Computed values

## amorphous SiO2 surface bearing 1.4 free OH groups per square nanometer, etch step (*O)3Si(OH) + HF(g) + H2O(g) → (*O)2SiF(OH) + *OH + H2O(g) (HF breaking the Si-O back bond, with H2O as the proton's relay), Si center with Si-O distances of 1.62, 1.63, 1.65 and 1.66 Å before reaction, 1.66 Å bond cleaved, 1.45 nm² simulation cell
r2SCAN+rVV10 results
remark: one patch of a glass that a learned potential made; one site of one small amorphous model; the surface is metastable, as it has a lower form
Si-F distance at the transition state (a bond that the reaction forms): 2.10 Å
O-H distance at the transition state (a bond that the reaction forms, shorter of two): 1.28 Å
O-H distance at the transition state (a bond that the reaction forms, longer of two): 2.44 Å
fluorine–hydrogen separation in the transition state for the bond that breaks: 1.07 Å
oxygen–hydrogen separation in the transition state for the bond that breaks: 0.97 Å
silicon–oxygen separation in the transition state for the bond that breaks: 1.73 Å